{"formula": "gaseous SiF3(NiPr2)", "case": "name: (diisopropylamino)trifluorosilane", "xc": "ωB97M-V without VV10//ωB97X-D3(BJ)", "remark": "not checked against measurements", "mean static electronic polarizability [Å³]": 15.3}
{"formula": "gaseous InHBr2", "case": "name: dibromohydridoindium", "xc": "ωB97M-V without VV10//ωB97X-D3(BJ)", "remark": "not checked against measurements", "mean static electronic polarizability [Å³]": 12.0}
{"formula": "gaseous Ge(GeH3)Cl3", "case": "name: trichloro(germyl)germane", "xc": "ωB97M-V without VV10//ωB97X-D3(BJ)", "remark": "not checked against measurements", "mean static electronic polarizability [Å³]": 15.9}
{"formula": "gaseous WCl5(C2H4)", "case": "name: pentachloro(ethylene)tungsten", "xc": "ωB97M-V without VV10//ωB97X-D3(BJ)", "remark": "not checked against measurements", "mean static electronic polarizability [Å³]": 21.8}
{"formula": "gaseous MoO2", "case": "name: molybdenum dioxide", "xc": "ωB97M-V without VV10//ωB97X-D3(BJ)", "remark": "not checked against measurements", "mean static electronic polarizability [Å³]": 7.73}
{"formula": "gaseous HfCl4", "case": "name: hafnium tetrachloride", "xc": "ωB97M-V without VV10//ωB97X-D3(BJ)", "remark": "not checked against measurements", "mean static electronic polarizability [Å³]": 13.9}
{"formula": "gaseous Ru(acac)(cod)", "case": "name: (acetylacetonato)(1,5-cyclooctadiene)ruthenium", "xc": "ωB97M-V without VV10//ωB97X-D3(BJ)", "remark": "not checked against measurements", "mean static electronic polarizability [Å³]": 29.2}
{"formula": "gaseous ZrCl3(dmp)", "case": "name: trichloro(3-dimethylaminopropyl)zirconium", "xc": "ωB97M-V without VV10//ωB97X-D3(BJ)", "remark": "not checked against measurements", "mean static electronic polarizability [Å³]": 22.4}
{"formula": "gaseous InH2I", "case": "name: dihydridoiodoindium", "xc": "ωB97M-V without VV10//ωB97X-D3(BJ)", "remark": "not checked against measurements", "mean static electronic polarizability [Å³]": 11.0}
{"formula": "gaseous GeCl2(OMe)", "case": "name: dichloro(methoxo)germanium", "xc": "ωB97M-V without VV10//ωB97X-D3(BJ)", "remark": "not checked against measurements", "mean static electronic polarizability [Å³]": 11.7}
{"formula": "gaseous GeH2(AsH3)", "case": "name: (arsine)dihydridogermanium", "xc": "ωB97M-V without VV10//ωB97X-D3(BJ)", "remark": "not checked against measurements", "mean static electronic polarizability [Å³]": 11.4}
{"formula": "gaseous RuI2", "case": "name: ruthenium diiodide", "xc": "ωB97M-V without VV10//ωB97X-D3(BJ)", "remark": "not checked against measurements", "mean static electronic polarizability [Å³]": 17.8}
{"formula": "gaseous CuCl(NMe3)", "case": "name: chloro(trimethylamine)copper", "xc": "ωB97M-V without VV10//ωB97X-D3(BJ)", "remark": "not checked against measurements", "mean static electronic polarizability [Å³]": 12.8}
{"formula": "gaseous CI4", "case": "name: tetraiodomethane", "xc": "ωB97M-V without VV10//ωB97X-D3(BJ)", "remark": "not checked against measurements", "mean static electronic polarizability [Å³]": 21.7}
{"formula": "gaseous InMe(OiPr)", "case": "name: isopropoxo(methyl)indium", "xc": "ωB97M-V without VV10//ωB97X-D3(BJ)", "remark": "not checked against measurements", "mean static electronic polarizability [Å³]": 15.5}
{"formula": "gaseous YCl3(CO)", "case": "name: carbonyltrichloroyttrium", "xc": "ωB97M-V without VV10//ωB97X-D3(BJ)", "remark": "not checked against measurements", "mean static electronic polarizability [Å³]": 13.7}
{"formula": "gaseous InCl2(OMe)", "case": "name: dichloro(methoxo)indium", "xc": "ωB97M-V without VV10//ωB97X-D3(BJ)", "remark": "not checked against measurements", "mean static electronic polarizability [Å³]": 11.8}
{"formula": "gaseous AlHPh", "case": "name: hydrido(phenyl)aluminium", "xc": "ωB97M-V without VV10//ωB97X-D3(BJ)", "remark": "not checked against measurements", "mean static electronic polarizability [Å³]": 16.5}
{"formula": "gaseous TiCl4", "case": "name: titanium tetrachloride", "xc": "ωB97M-V without VV10//ωB97X-D3(BJ)", "remark": "not checked against measurements", "mean static electronic polarizability [Å³]": 13.9}
{"formula": "gaseous ZnEt(vinyl)", "case": "name: ethyl(vinyl)zinc", "xc": "ωB97M-V without VV10//ωB97X-D3(BJ)", "remark": "not checked against measurements", "mean static electronic polarizability [Å³]": 11.5}
{"formula": "gaseous TeH(NCO)", "case": "name: hydrido(isocyanato)tellurium", "xc": "ωB97M-V without VV10//ωB97X-D3(BJ)", "remark": "not checked against measurements", "mean static electronic polarizability [Å³]": 9.22}
{"formula": "gaseous Si(CF3)", "case": "name: (trifluoromethyl)silicon", "xc": "ωB97M-V without VV10//ωB97X-D3(BJ)", "remark": "not checked against measurements", "mean static electronic polarizability [Å³]": 7.31}
{"formula": "gaseous Te(NCO)2", "case": "name: bis(isocyanato)tellurium", "xc": "ωB97M-V without VV10//ωB97X-D3(BJ)", "remark": "not checked against measurements", "mean static electronic polarizability [Å³]": 12.0}
{"formula": "gaseous HfMe(NMe2)2", "case": "name: bis(dimethylamido)(methyl)hafnium", "xc": "ωB97M-V without VV10//ωB97X-D3(BJ)", "remark": "not checked against measurements", "mean static electronic polarizability [Å³]": 20.9}